Crystal	Functional	W_sep [J m⁻²]	Shortest nearest-neighbour distance across the interface [Å]	Interface dipole potential [eV]
trigonal Se(10-10) on top of cubic BP(110)	r²SCAN+rVV10	1.01	2.08	0.0926
monoclinic CaAl4O7(110) on top of tetragonal BiOF(001)	r²SCAN+rVV10	1.29	1.75	0.190